Simulation summary

We ran r2SCAN on an O atom (bonded to 2 Ga and 1 Zn; 2.52 Å from the defect) at interstitial H (charge -1; as H on metal; nearest metals Ga at 1.8 Å, Zn at 1.8 Å, Zn at 2.0 Å, Ga at 2.7 Å and In at 3.5 Å) in melt-quenched amorphous InGaZnO4 (quench rate 270 K/ps) (remark: not checked against measurements; a learned potential made the glass; usually not the lowest form at this charge; without the cell's charged background, about 0.2 eV higher per unit of positive charge; with the core hole its sign may differ) and found that its initial-state O 1s core-level binding energy shift relative to the O average in the defect-free film is -0.03 eV and its defect-induced initial-state shift in the O 1s binding energy of the same atom is -0.28 eV.